DFT results

CaHF (F-43m), (110) surface, 5.8 Å film
functional: DFT (PBEsol)
calculated lowest direct band-gap energy E$_{dir}$: 4.237 eV

TiNbN$_{2}$ (I4$_{1}$/amd, no. 141), (001) surface plane, 4.3 Å film
functional: DFT (LDA)
work function φ: 3.3 eV

W$_{2}$Se$_{3}$Te (C2/m, no. 12)
functional: PBE+D3(BJ)
calculated energy band gap: 0.7 eV

PtTe$_{2}$, substitutional P on the Te site in a sheet, 12.5% P
functional: rSCAN
net spin magnetisation per cell: 0.958 μ_B
maximum local spin moment: 0.147 μ_B

wilkmanite (Ni$_{3}$Se$_{4}$) (C2/m, no. 12), (110) surface plane, 6.9 Å film
functional: DFT (PBEsol)
remark: doubtful: it includes the strain energy of another functional's geometry
surface formation energy: 0.8 J m-2

CoNi3Si8 (Cmmm), Ru substituting for Ni (site 1 of 2), 1 in 6
functional: DFT (r2SCAN)
average DOS within approximately ±0.4 eV of the Fermi level: 0.191 states/eV per atom

PtCoO$_{2}$ (R$\bar{3}$m, no. 166), (11$\bar{2}$0) surface plane, 8.4 Å film
functional: PET-OMat-S (machine-learned potential)
surface formation energy: 1.3 J m-2

RuVO3 (R3c)
functional: revPBE
maximum local spin moment: 1.233 μ_B